Calculated properties

Compound; Space group; System; Theory; Result
NbTiS2Se2; R3m; at 3 GPa; r2SCAN+rVV10; DOS near E_F (about ±0.2 eV) 0.596 states/eV per atom
PdF3; R-3c; +3.6% (10-10) biaxial strain; r²SCAN; "DOS near E_F (about ±0.2 eV) 0.546 states/eV per atom; mean biaxial stress (tension positive) 2.908 GPa"
Hf5P4; I4/m; -; PBEsol; DOS near E_F (about ±0.2 eV) 0.518 states/eV per atom
Ni2AgSn; Ama2; under an applied pressure of 8 GPa; r2SCAN+rVV10; DOS near E_F (about ±0.2 eV) 0.576 states/eV per atom